First-principles data

r2SCAN gives the ($\bar{1}$11) surface of Na$_{3}$CaTbMo$_{4}$O$_{16}$ in P$\bar{1}$ a surface energy of 0.49 J/m2.
the study of adsorption in HSE06 (starting from r2SCAN+rVV10's structures) gives the (0001) surface of AlGeTe3 in P-31m an adsorption energy of CO by HSE06 of 0.00 eV.
r2SCAN predicts that Th$_{2}$Ir$_{6}$B in Fm$\bar{3}$m has a density of 18.24 g/cm³, an energy above competing phases of -22 meV/atom, a cohesive energy of 7.54 eV/atom and a states at Fermi level of 0.59 per eV per atom.
r2SCAN predicts that Mn5Ir2 in C2/m (remark: the magnetic order is undecided) has a largest atomic moment of 3.69 μB, a magnetisation of 0.00 T and a size of the spin polarisation at Fermi level of 0.00 %.